{"compound": "rhombohedral Li₂MgMnF₆", "space_group": "R3", "system": "substitutional Cd on the Li site (site 1 of 2), 1 of 8 replaced", "method": "WC", "remark": "doubtful: it includes the strain energy of another functional's geometry", "substitutional energy [eV]": 5.0}
{"compound": "Ba4Co4Si3Ge", "space_group": "I4mm", "method": "SevenNet-l3i5 (machine-learned potential)", "remark": "doubtful: it relaxed to a cell whose proportions differ from the given one's by over 8%", "incompressibility [GPa]": 38}